First-principles data

According to SevenNet-l3i5 (machine-learned potential), a neutral vacancy on the Zn sublattice (V_Zn) (next to 4 S) in Cd2S4SeZn3 in R3m (40-site supercell, all Δμ = 0 relative to the elemental phases) has an energy of formation of 3.5 eV.
According to MACE-MPA-0 (machine-learned potential), a neutral vacancy on the Hf sublattice (V_Hf) in ordered Hf0.5Zr0.5O2 in C2/m (36-site supercell, all Δμ = 0 relative to the elemental phases) has an energy of formation of 15.8 eV.
According to r2SCAN+rVV10, a neutral Te vacancy (site 4 of 4) in MoSeTe in Cm (24-atom cell, from the pure elements) has an energy of formation of 2.9 eV.
According to GGA-PBEsol, a neutral Al-on-Pt antisite (Al_Pt) in B2 AlPt (Pt-rich environment, 32 atoms per supercell) has an energy of formation of 3.6 eV.
According to rev-vdW-DF2, a neutral Si interstitial (Si_i) in PdPtSi2 in Pmn21 (32-site supercell, all Δμ = 0 relative to the elemental phases) (remark: doubtful: it includes the strain energy of another functional's geometry) has an energy of formation of 3.9 eV.
According to DFT-LDA, a neutral vacancy on the S sublattice (V_S) in S2W in P63/mmc (W-rich environment, 24 atoms per supercell) (remark: doubtful: it includes the strain energy of another functional's geometry) has an energy of formation of 2.1 eV.
According to PET-MAD-S 1.6 (machine-learned potential), a neutral H interstitial defect (H_i) in CClGa in P-3m1 (24-site supercell, all Δμ = 0 relative to the elemental phases) (remark: doubtful: it includes the strain energy of another functional's geometry) has an energy of formation of 0.6 eV.
According to r²SCAN, a neutral Sn interstitial (Sn_i) in Au2GeSc2Sn in P-4m2 (24-site supercell, all Δμ = 0 relative to the elemental phases) has an energy of formation of 2.6 eV.
At the PET-OMat-S+D3(BJ) (machine-learned potential) level, a neutral Ti vacancy (site 3 of 3) in HfTi3O8 in P2 (24-atom cell, from the pure elements) shows an energy of formation of 15.4 eV.
According to SevenNet-0 (machine-learned potential), a neutral O interstitial in WC-type NbN in P-6m2 (36-atom cell, Nb-rich) has an energy of formation of 0.8 eV.
At the SevenNet-l3i5 (machine-learned potential) level, a neutral Te-on-Se antisite (Te_Se) (site 2 of 2) in Cd3SeTe2 in P3m1 (36-site supercell, all Δμ = 0 relative to the elemental phases) shows an energy of formation of 0.3 eV.
According to PBE+D3(BJ), a neutral vacancy on the W sublattice (V_W) in NbS2Se2W in P3m1 (24-site supercell, all Δμ = 0 relative to the elemental phases) has an energy of formation of 5.2 eV.
At the DFT-LDA level, a neutral vacancy on the Mo sublattice (v_Mo) in MoS2Se2V in P3m1 (24-site supercell, all Δμ = 0 relative to the elemental phases) (remark: doubtful: it includes the strain energy of another functional's geometry) shows an energy of formation of 5.7 eV.
At the GGA-PBE level, a neutral vacancy on the N sublattice (V_N) (site 8 of 8) in ordered Ge0.5Si2.5N4 in Pm (28-site supercell, all Δμ = 0 relative to the elemental phases) (remark: doubtful) shows an energy of formation of 4.3 eV.
According to revPBE, a neutral Si-on-Ge antisite (next to 2 Pb and 2 Si) in PbSi3Ge4 in P-4m2 (32-atom cell, from the pure elements) (remark: doubtful: it includes the strain energy of another functional's geometry) has an energy of formation of 0.0 eV.
At the r2SCAN+rVV10 level, a neutral Co-on-Ge antisite (next to 3 Co and 6 Ti) in Ti3Co3Ge2Si in P3 (27-atom cell, from the pure elements) shows an energy of formation of 2.2 eV.
At the GGA-PBE level, a neutral vacancy on the K sublattice (V_K) in HgKSb in P63/mmc (24-site supercell, all Δμ = 0 relative to the elemental phases) (remark: doubtful) shows an energy of formation of 2.5 eV.
According to BLYP, a neutral S vacancy (4-fold site) in BaMo6S8 in R-3 (30-atom cell, from the pure elements) (remark: doubtful: it includes the strain energy of another functional's geometry) has an energy of formation of 2.9 eV.
At the MACE-MPA-0 (machine-learned potential) level, a neutral vacancy on the In sublattice (V_In) (site 1 of 2) in Ga2InN3 in P3m1 (36-site supercell, all Δμ = 0 relative to the elemental phases) shows an energy of formation of 5.1 eV.
According to PET-MAD-S 1.6 (machine-learned potential), a neutral N vacancy in TaRuN in P4/nmm (24-atom cell, from the pure elements) has an energy of formation of 2.0 eV.
At the rev-vdW-DF2 level, a neutral S-on-W antisite (S_W) (site 1 of 3) in ordered W0.75Mo0.25S2 in Pmm2 (24-site supercell, all Δμ = 0 relative to the elemental phases) shows an energy of formation of 5.7 eV.
According to PET-MAD-S 1.6 (machine-learned potential), a neutral vacancy on the Ge sublattice (V_Ge) (next to 2 Ge, 3 Si and 5 W) in GeSiW in Cm (36-site supercell, all Δμ = 0 relative to the elemental phases) has an energy of formation of 1.1 eV.
At the r2SCAN+D3(BJ) level, a neutral Br vacancy in BeBr2 in Ibam (30-atom cell, Br-rich) shows an energy of formation of 4.0 eV.
According to PET-OMat-S (machine-learned potential), a neutral vacancy on the S sublattice (V_S) (site 2 of 2) in Cd3SSe2 in Cm (24-site supercell, all Δμ = 0 relative to the elemental phases) has an energy of formation of 2.6 eV.
At the PET-OMat-S+D3(BJ) (machine-learned potential) level, a neutral vacancy on the H sublattice (V_H) (site 3 of 3) in LiCH3S3 in Pna21 (64-site supercell, all Δμ = 0 relative to the elemental phases) shows an energy of formation of 1.1 eV.
At the PET-OMat-S (machine-learned potential) level, a neutral Sb-on-Al antisite (Sb_Al) (next to 4 As) in Al5As2P2Sb in Imm2 (30-site supercell, all Δμ = 0 relative to the elemental phases) shows an energy of formation of 2.4 eV.
According to r²SCAN, a neutral vacancy on the S sublattice (V_S) (site 2 of 3) in hexagonal α-Al2S3 (Al-rich environment, 30 atoms per supercell) (remark: doubtful: it includes the strain energy of another functional's geometry) has an energy of formation of 1.2 eV.
At the GGA-PBE level, a neutral Ta vacancy (site 1 of 4) in Ta5NbN6 in Cm (24-atom cell, from the pure elements) shows an energy of formation of 4.8 eV.
At the SevenNet-0+D3(BJ) (machine-learned potential) level, a neutral vacancy on the O sublattice (V_O) (site 1 of 6) in CdO6Zn5 in P3m1 (36-site supercell, all Δμ = 0 relative to the elemental phases) shows an energy of formation of 3.9 eV.
At the GGA-PBEsol level, a neutral Sr interstitial (Sr_i) in Ba2Si6Sr in P-1 (36-site supercell, all Δμ = 0 relative to the elemental phases) shows an energy of formation of 3.3 eV.
According to GGA-PBEsol, a neutral S-on-Pt antisite (S_Pt) in PtS4Sn in P3m1 (24-site supercell, all Δμ = 0 relative to the elemental phases) (remark: doubtful: it includes the strain energy of another functional's geometry) has an energy of formation of 2.5 eV.
According to SevenNet-0 (machine-learned potential), a neutral vacancy on the Li sublattice (V_Li) in C6Li in P6/mmm (Li-rich environment, 42 atoms per supercell) has an energy of formation of -0.2 eV.